First-principles data

cubic Mg2LuAg in F-43m / MS2 / volume: 21.0 Å³ per atom
OsHBr6 in C2/m, at 2 GPa / r²SCAN+D3(BJ) / volume: 24.2 Å³ per atom
CaAlSb in I4/mmm / DFT-LDA / volume: 23.6 Å³ per atom
CdHg3Se2Te2 in Cmm2 / r2SCAN meta-GGA / volume: 32.3 Å³ per atom
orthorhombic WVCSi in Pmm2 / r2SCAN meta-GGA / volume: 12.5 Å³ per atom
cubic cesium silver bismuth bromide in Fm-3m / r2SCAN meta-GGA / volume: 36.5 Å³ per atom
orthorhombic boron monoselenide in Fmm2 / rev-vdW-DF2 / volume: 16.5 Å³ per atom
In2Ga5As7 in I-4m2 / PET-OMAD-S (machine-learned potential) / volume: 24.2 Å³ per atom
orthorhombic HfPdIn in Cmcm / DFT (PBEsol) / volume: 18.6 Å³ per atom
tetragonal MgTi2Cr in P4/mmm / N12 / volume: 16.5 Å³ per atom
Ta3NbCo4Ge4 in P-43m, -0.5% uniaxial strain along [110] / r2SCAN meta-GGA / volume: 15.1 Å³ per atom
trigonal TiHfAu in P-3m1 / r2SCAN meta-GGA / volume: 18.1 Å³ per atom
tetragonal Au5InP in P4/mmm / r2SCAN meta-GGA / volume: 18.5 Å³ per atom
BSeF in Amm2 / r²SCAN+D3(BJ) / volume: 19.6 Å³ per atom
orthorhombic HfZr2Rh6Ga3 in Immm / optPBE-vdW / volume: 15.9 Å³ per atom
Pb3Sn3Se2S4 in P1 / r²SCAN+rVV10 / volume: 27.1 Å³ per atom